Simulation summary

Ag₂Al₄PdZn (Amm2, no. 38), under biaxial strain of +1.6% in the (010) plane
functional: WC
volume: 15.9 Å3/atom

AlCu₉IrPt (Imm2, no. 44), under biaxial strain of -4.5% in the (001) plane
functional: MACE-MPA-0 (machine-learned potential)
volume: 12.3 Å3/atom

theta-Ni2Si (P63/mmc)
functional: LDA
formation energy from the elements: -0.60 eV/atom
measured: Ni2Si (Pnma): formation enthalpy -140.7 kJ/mol, or -0.4861 eV/atom (298 K)

GeIn₂O₇Si (Cm, no. 8)
functional: r2SCAN
formation energy from the elements: -2.17 eV/atom

SnSi5C3Ge3 (P3m1), +0.5% uniaxial strain along [0001]
functional: PBE
volume: 16.8 Å3/atom

rhombohedral double perovskite Ba₂BiO₆Ta, under biaxial strain of -0.8% in the (0001) plane
functional: SevenNet-0+D3(BJ) (machine-learned potential)
lowest optical phonon frequency at Γ (imaginary shown as negative): -34.46 cm-1

GeHf₂O₆ (C2, no. 5)
functional: PBE
electron effective mass m*: 0.62 m_e

AlB3N4 (Imm2)
functional: PBE
remark: doubtful: it includes the strain energy of another functional's geometry
formation energy from the elements: -1.00 eV/atom